formula	symmetry	method	result
Co3Se2	P42/nnm	r2SCAN	largest local moment 1.70 Bohr magnetons; net magnetization 0.00 T; abs((N_↑ − N_↓)/(N_↑ + N_↓)) at EF 0.0 %; energy by which FM order is favored over the best competing order -79 meV per magnetic atom
Mn2GeO4	I-4	r2SCAN+U	largest local moment 4.06 Bohr magnetons; net magnetization 0.00 T; energy by which FM order is favored over the best competing order -80.2 meV per magnetic atom